AM05 gives FePt3Ni2 in Cmmm, #65 a magnetic moment of 0.9 μB per atom. GFN1-xTB (tight binding) gives Bi3InSe6 in R-3m, #166 (R-3m site ordering, fraction of unlike pairs = 17%) an energy relative to the R3m order of 0.927 meV/atom.